Calculated properties

Crystal	Case	Theory	Remark	log10 of the equilibrium fractional coverage by the intact molecule at 250 °C, ignoring reactions
methylated a-SiO2 slab modeling SiOCH, bearing 2.8 Si-CH3 groups and 1.4 OH groups per nm²	dichlorobis(cyclopentadienyl)hafnium adsorbed, surface cell area 1.45 nm², p = 10 Pa	transition-state theory on rev-vdW-DF2//r2SCAN+rVV10	not checked against measurements; one patch of a glass that a learned potential made; the slab may have a lower form	-7.4
OH- and NH-terminated β-Si3N4(0001) (6.0 OH/nm², 6.0 NH/nm²)	HfCl4 adsorbed on a full inhibitor layer of bis(dimethylamino)dimethylsilane (bound by SiMe2(NMe2)2 + H* → SiC4H12N* + C2H7N; 2.0 per nm²), surface cell area 1.50 nm², p = 10 Pa	transition-state theory on optB88-vdW//r2SCAN+rVV10	not checked against measurements; the slab has a lower form; with estimated vibrations	-5.8
clean Ru(0001)	CF3C2H4SH adsorbed, surface cell area 1.01 nm², p = 10 Pa	transition-state theory on r2SCAN+rVV10	-	0.0
bare W(110)	HfI4 adsorbed on a full inhibitor layer of ethanol (bound by EtOH → C2H5O* + ½ H2; 6.7 per nm²), less one molecule per cell,, 1.48 nm² cell, gas at 10 Pa	transition-state theory on rev-vdW-DF2//r2SCAN+rVV10	not checked against measurements; the reference layer relaxed to a lower form; with estimated vibrations	-10.6